{"compound": "SrSc2S4", "space_group": "I422, tetragonal", "method": "HSE06", "density ρ [g/cm^3]": 2.748, "average nearest-neighbor distance [Å]": 2.561, "unit cell dimension a [Å]": 7.502, "cell length c [Å]": 6.565, "Sc-site bond length averaged over the 4 nearest neighbours [Å]": 2.450}
{"compound": "Ni9ZnAs2", "space_group": "P4/mmm, tetragonal", "method": "r2SCAN", "K_0 [GPa]": 203}
{"compound": "CaAuGa6", "space_group": "P4/mmm, tetragonal", "method": "MS-PBEl", "remark": "doubtful: it includes the strain energy of another functional's geometry", "E_f [eV/atom]": -0.4}
{"compound": "Sc4RhCo2Hg", "space_group": "R-3m, rhombohedral", "method": "PBEsol", "magnetic moment [Bohr magnetons per atom]": 0.1}
{"compound": "Cu3In2", "space_group": "P-3m1", "method": "r2SCAN", "electronic DOS in a window of about ±0.2 eV centered on the Fermi energy [states/eV per atom]": 0.233}
{"compound": "Mg2AgAl", "space_group": "P6_3/mmc, hexagonal", "system": "at the lattice parameters of Mg2CuAl", "method": "WC", "electronic DOS in a window of about ±0.2 eV centered on the Fermi energy [states/eV per atom]": 0.282}
{"compound": "Mn2V3AlS8", "space_group": "R-3m, rhombohedral", "method": "LDA", "electronic DOS in a window of about ±0.4 eV centered on the Fermi energy [states/eV per atom]": 0.609, "electron spin polarization in an energy window around E_F [%]": -85.91, "largest on-site spin moment [μB]": 4.426}
{"compound": "ordered Ba0.8Sr0.2O", "space_group": "I4/m, tetragonal", "method": "BLYP", "remark": "doubtful", "electron band mass [mₑ]": 0.53}
{"compound": "SrCd2Sn2", "space_group": "P2_1/m, monoclinic", "method": "PBEsol", "lowest optical-branch frequency at the BZ center (negative for an imaginary mode) [1/cm]": 26.79}
{"compound": "Ca4TeSF4", "space_group": "Cmmm", "system": "-1.2% uniaxial strain along [010]", "method": "HSE06", "theoretical E_g [eV]": 3.3}
{"compound": "Hf4SnS4Se6", "space_group": "P3m1", "system": "+1% uniaxial strain along [1-100]", "method": "HSE06", "theoretical E_g [eV]": 1.0}
{"compound": "NiCu6", "space_group": "R-3, rhombohedral", "method": "PBEsol", "lowest optical-branch frequency at the BZ center (negative for an imaginary mode) [1/cm]": 152.2}